Simulation summary

Task: estimate the PBEsol+DMFT result for Mo substituting for Mg in chalcopyrite MgSiP2 [I-42d] (25% Mo).
Answer: largest long-lived d-shell local moment in the paramagnetic state 0.355 μ_B and largest equal-time local magnetic moment of any d shell 1.685 μ_B